First-principles data

Calculations on Er$_2$Mn$_2$O$_7$ in Fd$\bar{3}$m, cubic with r2SCAN meta-GGA yield an energy gain of noncollinear order over the lowest collinear state of 0.0 meV per magnetic atom, a non-collinear energy gain ΔE at fixed cell and atomic positions of 0.0 meV per magnetic atom, a stabilisation energy of non-coplanar magnetic order with respect to the lowest-energy planar or collinear order of 0.0 meV per magnetic atom, an energy lowering from the trial's own spin structure to the most stable one found, whether collinear or non-collinear of 0.0 meV per magnetic atom and an E$_{FM}$ − E$_{min}$ (minimum over collinear and non-collinear orders) of 0.0 meV per magnetic atom.